When Ta2NbVC3 in Cm is calculated with DFT (LDA) (remark: doubtful: it includes the strain energy of another functional's geometry), the E_form is -0.7 eV per atom.

We ran DFT (r2SCAN) on Pt3Co4Ni in Pm (remark: doubtful: it includes the strain energy of another functional's geometry) and found that its E_form is -0.1 eV per atom.

When BaInP in P63/mmc is calculated with RPA@r²SCAN (remark: doubtful: it includes the strain energy of another functional's geometry), the E_form is -0.6 eV per atom.

When SnB2Te4 in I422 is calculated with PET-OMat-S (machine-learned potential), the E_form is 0.2 eV per atom.

We ran PET-MAD-S 1.6 (machine-learned potential) on BaZnGa2Al in I-4m2 and found that its E_form is -0.4 eV per atom.

We ran PET-OMat-S (machine-learned potential) on ordered NbFeRuAl0.75Ga0.25 in P-43m and found that its E_form is -0.4 eV per atom.

When In5N4P in I-4m2 is calculated with MACE-MPA-0 (machine-learned potential), the E_form is 0.1 eV per atom.

We ran hybrid DFT (HSE06) on NaPbRhH6 in F-43m (remark: doubtful: it includes the strain energy of another functional's geometry) and found that its E_form is -0.2 eV per atom.